At the DFT (LDA) level, Cs2SI2Cl2Br2 (Fmmm) (remark: doubtful: it includes the strain energy of another functional's geometry) shows a mixing enthalpy with respect to I4/mmm Cs2SCl4Br2 and I4/mmm Cs2SI4Br2 of -13.08 meV atom⁻¹.
At the DFT-PBEsol level, cesium lithium cadmium oxide (CsLiCdO2) (C2/m) shows a low-frequency dielectric constant of 11.4.
According to PET-OMAD-S (machine-learned potential), strontium calcium gold antimonide (SrCaAuSb) (F-43m) has a V/N of 27.2 A^3/atom.
At the DFT-r2SCAN level, Hf5Hg intermetallic (P4/mmm) shows a V/N of 21.9 A^3/atom.